{"formula": "HgZnTe2", "sg": "R3m", "case": "(11-20) surface, 4.4 Å film", "xc": "HSE06", "calculated minimum direct energy gap [eV]": 2.493}
{"formula": "SrMgO4", "sg": "P21/c", "xc": "SevenNet-0 (machine-learned potential)", "bulk modulus B_0 [GPa]": 74}
{"formula": "Th2Al", "sg": "I4/mcm, tetragonal", "xc": "r2SCAN", "D(E) averaged from about 0.2 eV below to about 0.2 eV above E_F [states/eV per atom]": 0.926}
{"formula": "NbGeSb (100)", "sg": "P4/nmm, tetragonal", "case": "9.2 Å thin film", "xc": "PBE", "remark": "doubtful: it includes the strain energy of another functional's geometry", "E_surf [J/m^2]": 1.4}
{"formula": "PtCu5", "sg": "P-3m1, trigonal", "case": "iron on the copper site (site 3 of 3), with 20% iron", "xc": "PBEsol", "length of lattice vector a [Å]": 2.573, "unit cell dimension c [Å]": 12.45, "avg. dopant–NN distance (12 neighbors) [Å]": 2.528, "change in average atomic volume [%]": -1.931}
{"formula": "Cs2Hg2Sb2SeS5", "sg": "Cm", "xc": "LDA", "effective mass of electrons [mₑ]": 0.25}
{"formula": "TiIrO3", "sg": "R3c, rhombohedral", "xc": "revPBE", "V/N [Å³ per atom]": 11}
{"formula": "Nb2W3S5Se5", "sg": "Cm", "case": "sheet, 1 layer", "xc": "optB88-vdW", "remark": "doubtful", "EA [eV]": 5.6}